Computed values

monoclinic Sr2AgCu2V3O12 in C2/c, monoclinic; r2SCAN+U; bulk modulus: 97 GPa
trigonal Bi2Mg6Al3SbTe6 in P31m, trigonal; r2SCAN+rVV10; bulk modulus: 42 GPa